Simulation summary

Calculations on SrHg (#221) with r²SCAN yield a nearest-neighbour bond length d(Sr–Hg) of 3.44 Å.
With r²SCAN, we obtain for LaPtGa₂Ge (#107) a perceptual lightness L* of 79, an a* of 0.00, a b* coordinate in CIELAB colour space of 3 and a C* (CIELAB color) of 3.
Calculations on BaNiIO6 (P312) with r²SCAN yield an energy above the convex hull of 0.0 meV per atom, an energy of cohesion of 4.08 eV per atom, a density of 5.29 g cm⁻³ and a formation energy per atom including spin-orbit coupling of -1.292 eV per atom.
With r²SCAN, we obtain for Pd₃Ag₂Sb₂ (#166) a bulk modulus K of 108 GPa.
Calculations on Na₂TlAgF₆ (#146) with r²SCAN yield an energy above the convex hull of 24 meV per atom, an energy of cohesion of 3.47 eV per atom, a density of 5.25 g cm⁻³ and a formation energy per atom including spin-orbit coupling of -2.219 eV per atom.
With HSE06, we obtain for CaCe₂PN₅ (#140) a computed Eg of 1.49 eV.
Calculations on C₇H₅Br₂NO₂ (#2) with r²SCAN+rVV10 yield an average QTAIM charge of C of 0.17 e, an average QTAIM charge of H of 0.32 e, an average QTAIM charge of O of -0.99 e, an average QTAIM charge of N of -0.68 e and an average QTAIM charge of Br of -0.06 e.
With r²SCAN, we obtain for La₅Rh₂O₁₂ (#12) a T_MFA of 176 K and a Curie–Weiss θ of 96 K.
Calculations on C₂H₆N₆ (#14) with r²SCAN+rVV10 shifted to the HSE06 gap yield a refractive index at 589 nm nearly normal to the bc plane of 1.58, a refractive index n along [010] at λ = 589 nm of 1.79 and a refractive index (589 nm, 5° from c) of 1.81.
With r²SCAN+rVV10, we obtain for C₄H₂₀I₈N₂O₄Sb₂ (#14) an average QTAIM charge of N of -1.13 e, an average QTAIM charge of H of 0.38 e, an average QTAIM charge of Sb of 1.04 e, an average QTAIM charge of C of 0.27 e, an average QTAIM charge of O of -1.22 e and an average QTAIM charge of I of -0.45 e.
With r²SCAN+rVV10, we obtain for C₁₄H₁₄Cl₂N₂O₄ (#2) an average Bader volume per C atom of 8.6 Å3, an average Bader volume per H atom of 5.7 Å3, an average Bader volume per O atom of 16.8 Å3, an average Bader volume per N atom of 13.3 Å3 and an average Bader volume per Cl atom of 28.9 Å3.
Calculations on Zr₂V₄Al₃N₃ (#15) with r²SCAN yield a n(N 2p) per atom summed over filled states of 4.1 and a centroid of the occupied N 2p PDOS (EF = 0) of -5.91 eV.
With r²SCAN, we obtain for Rb₆PbF₁₂ (#148) a nearest-neighbour bond length d(Pb–F) of 2.08 Å, a shortest F–F distance of 2.39 Å and a nearest-neighbour bond length d(Rb–F) of 2.73 Å.
With r²SCAN+rVV10, we obtain for K₂AgI₃ (#62) a principal component of the electric field gradient at the silver site of -0.60 ×10²¹ V/m² and an asymmetry parameter of the electric field gradient at Ag of 0.87.
Calculations on Cs2ZnGeTe4 (I-42m) with r²SCAN+rVV10 yield an energy above the convex hull of 13 meV per atom, an energy of cohesion of 2.90 eV per atom, a density of 5.22 g cm⁻³ and a formation energy per atom including spin-orbit coupling of -0.733 eV per atom.
Calculations on KRaBiO₄ (#107) with r²SCAN yield an average Bader volume per K atom of 19.5 Å3, an average Bader volume per Ra atom of 28.5 Å3, an average Bader volume per Bi atom of 12.5 Å3 and an average Bader volume per O atom of 15.9 Å3.
With r²SCAN+rVV10, we obtain for MgIrCl₆ (#5) a site-resolved magnetic moment (Ir) of 0.47 μ_B.
With r²SCAN, we obtain for Ba2PbO3 (P-1) a n(Ba 5p) per atom summed over filled states of 5.9, a VBM-referenced center of mass of the occupied Ba 5p partial DOS of -11.11 eV, a n(Pb 6s) per atom summed over filled states of 1.6, a VBM-referenced center of mass of the occupied Pb 6s partial DOS of -6.02 eV, a n(Pb 6p) per atom summed over filled states of 1.4 and a VBM-referenced center of mass of the occupied Pb 6p partial DOS of -1.90 eV.
Calculations on ScZr2Ni (Cmcm) with r²SCAN yield an average QTAIM charge of Sc of 1.34 e, an average QTAIM charge of Zr of 0.29 e and an average QTAIM charge of Ni of -1.91 e.
Calculations on CuNb(PO₄)₂ (#11) with r²SCAN yield an elastic shear modulus of 31.2 GPa, a Young's modulus of elasticity of 74.2 GPa, a lateral contraction ratio ν of 0.19, a density of 3.84 g cm⁻³, a hydrostatic bulk modulus of 39.5 GPa and an A^U of 1.4.
Calculations on Mg₆Bi₃Sb (#36) with r²SCAN+rVV10 yield a hole effective mass along the a axis of 0.36 mₑ, a c-axis hole effective mass of 0.68 mₑ and a mh* along b of 0.77 mₑ.
With r²SCAN, we obtain for CuAu₆ (#166) a n(Cu 3d) per atom summed over filled states of 9.8, a centroid of the occupied Cu 3d PDOS (EF = 0) of -2.28 eV, a n(Au 5d) per atom summed over filled states of 9.8 and a centroid of the occupied Au 5d PDOS (EF = 0) of -4.37 eV.
With r²SCAN, we obtain for ScAuGa₅ (#123) a total DOS at the Fermi energy calculated with SOC of 0.34 per eV per atom.
With r²SCAN+rVV10, we obtain for HgPaCl4 (Imma) a valence-band separation Ev1 − Ev2 within the VBM spin channel of 0.00 eV and a magnitude of the VBM offset between spin channels of 0.43 eV.